- θ-aluminum(III) oxide [C2/m, no. 12], Beᵢ, in the lowest form on its migration path: r2SCAN (remark: a rival form or path lies close; not checked against measurements) lowest principal value of the elastic dipole (positive if it expands the crystal) (charge +2, Fermi level at the valence band top) -0.4 eV, middle principal value of the elastic dipole (positive if it expands the crystal) (charge +2, Fermi level at the valence band top) 6.0 eV, highest principal value of the elastic dipole (positive if it expands the crystal) (charge +2, Fermi level at the valence band top) 13.0 eV